Simulation summary

formula  space group  case  method  remark  result  experimental value
BaPtGaSn2  I4mm  -  r2SCAN+rVV10  -  magnetic moment per atom 0.00 Bohr magnetons per atom  -
Sc2MoO6  P42/mnm  -  r2SCAN+rVV10  -  heat of formation -3.12 eV per atom  -
Zr<sub>4</sub>Re<sub>3</sub> intermetallic  P6/mmm  -  r2SCAN meta-GGA  -  volume per atom 19.1 Å³ per atom  -
Zn2GeTe4  I-4  -  r2SCAN+rVV10  -  donor level depth E<sub>C</sub> − E<sub>D</sub> (hydrogenic model) 31.9 meV; donor Bohr radius 17.5 Å; total (electronic + ionic) dielectric constant ε<sub>0</sub> for screening of a point charge 12.9  -
Mg<sub>2</sub>GeO<sub>4</sub>  Fd-3m  -  perturbation theory for the dielectric response (r2SCAN)  -  optical dielectric constant entering the Fröhlich polaron model 3.17  -
magnesium ruthenium silicide (Mg<sub>2</sub>RuSi<sub>2</sub>)  C2/m  -  r2SCAN meta-GGA  -  magnetic moment per atom 0.00 Bohr magnetons per atom  -
MnIr<sub>2</sub> intermetallic  C2/m  -  r2SCAN meta-GGA  -  largest atom-resolved magnetic moment 3.62 μB; saturation magnetic polarisation J<sub>s</sub> 0.00 T; abs(P(E<sub>F</sub>)) 0.00 %; energy change from FM to the most stable non-FM ordering -255 meV per magnetic atom  -
indium molybdenum oxide (InMoO<sub>3</sub>)  P2<sub>1</sub>/m  -  r2SCAN+U+rVV10  -  calculated minimum direct band gap 1.19 eV  -
Pr<sub>3</sub>Si<sub>2</sub>S<sub>8</sub>Cl  C2/c  -  r2SCAN meta-GGA  -  density ρ 3.85 g cm⁻³; decomposition energy ΔE<sub>d</sub> (compound minus competing phases) -3 meV per atom  density 3.972 g/cm³ (monoclinic, calculated from X-ray cell)
Nb<sub>4</sub>W<sub>5</sub> intermetallic  I4/mmm  -  r2SCAN meta-GGA  -  modulus of rigidity 89 GPa; Young's modulus (Y) 238 GPa  -
La4Zn2O  Fd-3m  (100) surface  r2SCAN meta-GGA  on the La side of (100), next to La  dissociation barrier of adsorbed H<sub>2</sub> (r2SCAN) 0.03 eV; TS energy for H<sub>2</sub> bond scission calculated with the r2SCAN meta-GGA -0.20 eV; E<sub>FS</sub>(H<sub>2</sub> dissociation, adjacent fragments, r²SCAN) -2.04 eV  -
SrPt<sub>3</sub>Al<sub>2</sub> intermetallic  P6/mmm  (10-10) surface plane  r2SCAN meta-GGA  -  surface energy σ 1.51 J/m²  -